When Si on Hf's site next to Si on Hf's site in HfO2 [Pca21] (charge +1, spin 1/2, about C1 symmetry, nucleus: Hf with 7 O at 2.09 to 2.26 Å, 3.71 Å from the atom with the most spin) is calculated with r2SCAN on HSE06 geometries (remark: a lower, rearranged state exists; the electron may be partly the host's own; the isotropic part lacks core polarization), the A_iso(¹⁷⁷Hf) is -5.32 MHz and the dipolar ¹⁷⁷Hf hyperfine coupling constant T (A∥ = a_iso + 2T) is 0.22 MHz.